At the ωB97M-V//ωB97X-D3(BJ) level, the H⁻ + Ni channel in DEA to gaseous NiH (remark: not checked against measurements; the double hybrid and the other functionals disagree) shows a thermochemical threshold energy at 0 K of 2.20 eV.
At the B2GP-PLYP-D3(BJ)//ωB97X-D3(BJ) level, the gas-phase dissociative electron attachment e⁻ + [ZnF2]2 → ZnF2⁻ + ZnF2 (remark: not checked against measurements) shows a thermochemical threshold energy at 0 K of 0.42 eV.
At the B2GP-PLYP-D3(BJ)//ωB97X-D3(BJ) level, the gas-phase dissociative ionization e⁻ + Ta(NtBu)(NH2)3 → Ta(NtBu)(NH2)2 + NH2⁺ + 2 e⁻ (remark: not checked against measurements) shows a thermochemical threshold energy at 0 K of 15.55 eV.
At the r2SCAN-D4//ωB97X-D3(BJ) level, the gas-phase dissociative ionization e⁻ + AlMe2(NHtBu) → AlMe(NHtBu)⁺ + CH3 + 2 e⁻ (remark: not checked against measurements) shows a thermochemical threshold energy at 0 K of 9.18 eV.
At the CCSD(T)//ωB97X-D3(BJ) level, the gas-phase dissociative ionization e⁻ + Mo(CO)2(PH3) → Mo(CO)(PH3) + CO⁺ + 2 e⁻ (remark: not checked against measurements; some of this molecule's thresholds have a large triples correction; a ground state's spin is unsure) shows a thermochemical threshold energy at 0 K of 16.55 eV.
At the B2GP-PLYP-D3(BJ)//ωB97X-D3(BJ) level, the gas-phase dissociative ionization e⁻ + CF3CF=CHF → CF3CFCH⁺ (rearranged) + F + 2 e⁻ (parent molecule: (Z)-1,2,3,3,3-pentafluoropropene) (remark: this method's mean absolute error is over its lab check's limit) shows a thermochemical threshold energy at 0 K of 12.93 eV.
According to PBE0-D3(BJ)//ωB97X-D3(BJ), the gas-phase dissociative electron attachment e⁻ + ZrF4(AsH3) → ZrF3(AsH3)⁻ + F (remark: not checked against measurements) has a thermochemical threshold energy at 0 K of 5.85 eV.
At the ωB97M-V//ωB97X-D3(BJ) level, the gas-phase dissociative ionization e⁻ + Mg(OH)(OEt) → Mg(OH)⁺ + OEt + 2 e⁻ (remark: not checked against measurements; a structure keeps a stray imaginary mode) shows a thermochemical threshold energy at 0 K of 11.36 eV.
At the B2GP-PLYP-D3(BJ)//ωB97X-D3(BJ) level, the gas-phase ion-pair formation e⁻ + AlCl3(NHMe2) → AlCl2(NHMe2)⁺ + Cl⁻ + e⁻ (remark: not checked against measurements) shows a thermochemical threshold energy at 0 K of 7.67 eV.
At the r2SCAN-D4//ωB97X-D3(BJ) level, the gas-phase dissociative ionization e⁻ + Si(GeH3)(OMe)3 → Si(OMe)3 + GeH3⁺ + 2 e⁻ (remark: not checked against measurements) shows a thermochemical threshold energy at 0 K of 11.23 eV.
According to PBE0-D3(BJ)//ωB97X-D3(BJ), the gas-phase dissociative ionization e⁻ + WF5(NHMe) → WF5⁺ + NHMe + 2 e⁻ (remark: not checked against measurements) has a thermochemical threshold energy at 0 K of 12.23 eV.
At the CCSD(T)//ωB97X-D3(BJ) level, the gas-phase dissociative ionization e⁻ + MnO(OH) → Mn(OH)⁺ + O + 2 e⁻ (remark: not checked against measurements) shows a thermochemical threshold energy at 0 K of 11.62 eV.
According to B2GP-PLYP-D3(BJ)//ωB97X-D3(BJ), the I-loss channel forming MoO2I⁻ in DEA to gaseous MoO2I2 (remark: not checked against measurements) has a thermochemical threshold energy at 0 K of 0.75 eV.
According to PBE0-D3(BJ)//ωB97X-D3(BJ), the gas-phase dissociative ionization e⁻ + Si(NMe2)4 → Si(NMe2)3 + NMe2⁺ + 2 e⁻ (remark: not checked against measurements; a ground state's spin is unsure; the ion is taken intact, though it has a lower isomer) has a thermochemical threshold energy at 0 K of 12.67 eV.
At the PBE0-D3(BJ)//ωB97X-D3(BJ) level, the gas-phase dissociative electron attachment e⁻ + ZnMe(NCO) → ZnMe⁻ + NCO (remark: not checked against measurements) shows a thermochemical threshold energy at 0 K of 3.78 eV.
At the CCSD(T)//ωB97X-D3(BJ) level, the gas-phase ion-pair formation e⁻ + SOF2 → SF2⁺ + O⁻ + e⁻ (remark: not checked against measurements) shows a thermochemical threshold energy at 0 K of 14.13 eV.
At the r2SCAN-D4//ωB97X-D3(BJ) level, the gas-phase dissociative electron attachment e⁻ + Rh(C5Me5)(C2H4) → Rh(C2H4)⁻ + C5Me5 (remark: not checked against measurements) shows a thermochemical threshold energy at 0 K of 2.62 eV.
At the CCSD(T)//ωB97X-D3(BJ) level, the Cl-loss channel forming ScClBr⁻ in DEA to gaseous ScCl2Br (remark: not checked against measurements; spin-contaminated) shows a thermochemical threshold energy at 0 K of 3.63 eV.
At the r2SCAN-D4//ωB97X-D3(BJ) level, dissociative electron ionisation of an isolated CO2 molecule giving neutral CO, O⁺ and 2 outgoing electrons (remark: not checked against measurements) shows a thermochemical threshold energy at 0 K of 19.54 eV.
At the ωB97M-V//ωB97X-D3(BJ) level, the gas-phase dissociative electron attachment e⁻ + BCl3(py) → BCl2(py) + Cl⁻ (py: pyridine) (remark: not checked against measurements) shows a thermochemical threshold energy at 0 K of 0.14 eV.
According to ωB97M-V//ωB97X-D3(BJ), the gas-phase dissociative ionization e⁻ + HfCp2(NH2)2 → HfCp2(NH2)⁺ + NH2 + 2 e⁻ (remark: not checked against measurements) has a thermochemical threshold energy at 0 K of 9.02 eV.
At the ωB97M-V//ωB97X-D3(BJ) level, the gas-phase dissociative electron attachment e⁻ + Se(SiMe3) → Se⁻ + SiMe3 (remark: not checked against measurements) shows a thermochemical threshold energy at 0 K of 1.52 eV.
At the B2GP-PLYP-D3(BJ)//ωB97X-D3(BJ) level, the gas-phase dissociative electron attachment e⁻ + TiCpF → TiCp⁻ + F (remark: not checked against measurements; a ground state's spin is unsure) shows a thermochemical threshold energy at 0 K of 6.30 eV.
According to ωB97M-V//ωB97X-D3(BJ), dissociative electron ionisation of an isolated Si(O)HBr molecule giving neutral SiOBr, H⁺ and 2 outgoing electrons (remark: not checked against measurements) has a thermochemical threshold energy at 0 K of 16.92 eV.